Simulation summary

[r2SCAN meta-GGA] Al2Ni2Si (01-11) in P-3m1, no spin: electron work function = 4.25 eV
[r2SCAN meta-GGA] RhRu3 (0 0 1) in C2/m: electron work function = 5.02 eV
[r2SCAN meta-GGA] BaNi2P4 in I4/mmm, (211) surface, no spin: electron work function = 3.87 eV
[r2SCAN meta-GGA] CoZnB in Cmcm, (170) surface: electron work function = 4.52 eV
[r2SCAN meta-GGA] Hf8C2O (1 0 0) in C2/m: electron work function = 3.66 eV
[r2SCAN meta-GGA] PbAlRh2 (0 0 1) in P4/mmm: electron work function = 3.77 eV
[r2SCAN meta-GGA] Ta2B in P-3m1, (01-13) surface: electron work function = 4.06 eV
[r2SCAN meta-GGA] CuBaSi (0 1 0) in C2/m: electron work function = 1.64 eV
[r2SCAN meta-GGA] Zn2Al in P-3m1, (0001) surface: electron work function = 4.20 eV
[r2SCAN meta-GGA] Zr2SrCN2 (01-12) in P-3m1: electron work function = 2.74 eV
[r2SCAN meta-GGA] Mg3BeGa5 in P321, (0001) surface: electron work function = 3.50 eV
[r2SCAN meta-GGA] Fe8LaCa3As8 (0 0 1) in P222: electron work function = 1.69 eV